We ran r2SCAN+rVV10 on the ligand transfer F* + CH3COOH → CH3COO* + HF, which hands CH3COO to a top Li atom (originally bonded to 5 F) on LiF (100) (1.18 nm² surface cell) (remark: the ligand ends on another atom) and found that its product-state O-Li distance between the atoms intended to bond is 3.90 angstrom.